When the band of the rock of GeH2 bonded to Ge (mixed with the wag of H bonded to Ge and Si; rock of GeH2 bonded to two Ge; one mode per cell) at the reacting site after the step Ge2H6(g) → Ge2H5* + H* (at the two atoms of one dimer (bare Ge and bare Ge)) on bare Si(001) slab with the (2×1) reconstruction (cell area 2.4 nm²) is calculated with rev-vdW-DF2 (remark: not checked against measurements; the product may have lower forms), the out-of-plane IR intensity per cell is 0.2 km/mol.

We ran PBEsol on the band of the C-C stretch of CH3 bonded to C (mixed with the skeletal bend at C bonded to three C and Hf; one mode per cell) at the reacting site after the step O-H* + Hf(MeCp)2Me(OMe) → O-Hf(MeCp)2(OMe)* + CH4 on hydroxylated α-cristobalite SiO$_2$(101) (single silanols, 4.9 OH/nm²) (cell area 1.6 nm²) (remark: not checked against measurements; another conformer than in r2SCAN+rVV10; the product may have lower forms; rough, from few k-points) and found that its IR band intensity per simulation cell (sum over both field directions parallel to the surface) is 24 km/mol.

We ran PBEsol on the band of the O-H stretch of OH bonded to two Zn (one mode per cell) at the reacting site before the step O-H* + TiCl4 → O-TiCl3* + HCl on amorphous InGaZnO4 with 6.9 OH per nm² (1.2 nm² cell) (remark: not checked against measurements; one small patch, and a learned potential made the glass) and found that its out-of-plane IR intensity per cell is 15 km/mol.

We ran r2SCAN+rVV10 on the band of the skeletal bend at C bonded to Mo and O (mixed with the skeletal bend at Mo bonded to five C and O; the 2nd highest in wavenumber of 4 such; one mode per cell) at the reacting site after the step Mo(CO)6 → Mo(CO)5* + CO on hydroxyl-terminated monoclinic HfO$_2$($\bar{1}$11) with 2.3 terminal and 2.3 bridged OH per nm² (cell area 1.3 nm²) (remark: not checked against measurements; the product may have lower forms) and found that its out-of-plane IR intensity per cell is 7.2 km/mol.

We ran rev-vdW-DF2 on the band of the scissor of CH2 bonded to C and N (mixed with the antisymmetric deformation of CH3 bonded to N; antisymmetric deformation of CH3 bonded to C; one mode per cell) at the reacting site after the step N-Hf(NH2)(NEtMe)2* + NH3 → N-Hf(NH2)2(NEtMe)* + HNEtMe (earlier: Hf(NEtMe)4 binds at N-H and loses NEtMe as HNEtMe, then NH3 replaces the grafted group's NEtMe with NH2, releasing HNEtMe) on β-Si3N4(0001) with 6.0 NH2 and 6.0 NH per nm² (1.5 nm² cell) (remark: not checked against measurements; the product may have lower forms) and found that its out-of-plane IR intensity per cell is 0.0 km/mol.

When the band of the in-plane vibration of H bonded to three Ru (the higher in wavenumber of 2 such; one mode per cell) at the reacting site after the step SiHMe3 → SiMe3* + H* on bare Ru(0001) (1.0 nm² cell) is calculated with r2SCAN+rVV10 (remark: not checked against measurements; the product may have lower forms), the out-of-plane IR intensity per cell is 3.5 km/mol.